First-principles data

r2SCAN meta-GGA run on NbYCS [R3m, #160], using the ScNbCS cell parameters finished: average distance from each atom to its closest neighbor = 2.321 angstrom, mean Y-site bond distance (CN = 3) = 2.375 angstrom
DFT (PBEsol) run on indium monosulfide, two-dimensional structure, uniaxial strain of +2.4% parallel to the shortest primitive vector finished: average distance from each atom to its closest neighbor = 2.516 angstrom, distance between the outermost atomic planes = 5.124 angstrom, d_min(S–first shell) = 2.516 angstrom, longest S–neighbour distance in the first coordination sphere = 2.530 angstrom, in-plane transverse strain = -0.778 %
rVV10 run on GeInSb3S7 [P3m1], on the lattice of GeBiSb3S7 finished: average distance from each atom to its closest neighbor = 2.722 angstrom, mean In-site bond distance (CN = 6) = 2.744 angstrom
DFT (PBE) run on SnSi3 [P-3m1], on the lattice of GeSi3 finished: average distance from each atom to its closest neighbor = 2.339 angstrom, mean Sn-site bond distance (CN = 4) = 2.472 angstrom
DFT (PBE) run on Sn2HfBa3O9 [P4/mmm, #123], using the Ba3HfTi2O9 cell parameters finished: average distance from each atom to its closest neighbor = 2.217 angstrom, mean Sn-site bond distance (CN = 6) = 2.049 angstrom
r2SCAN+D3(BJ) run on ZnCd2Cl6 [P-3m1, #164], ε = +4.5% along [11-20], all other strain components zero finished: average distance from each atom to its closest neighbor = 2.557 angstrom, d_min(Cl–first shell) = 2.443 angstrom, longest Cl–neighbour distance in the first coordination sphere = 2.652 angstrom
DFT (PBEsol) run on SnSeTe, two-dimensional structure finished: average distance from each atom to its closest neighbor = 2.800 angstrom, distance between the outermost atomic planes = 3.395 angstrom, lattice parameter a = 3.914 angstrom, mean Sn-site bond distance (CN = 6) = 2.829 angstrom
rev-vdW-DF2 run on WSTe [Pm], +2% biaxial strain in the (001) plane, other dimensions held finished: average distance from each atom to its closest neighbor = 2.535 angstrom, d_min(Te–first shell) = 2.719 angstrom, longest Te–neighbour distance in the first coordination sphere = 2.753 angstrom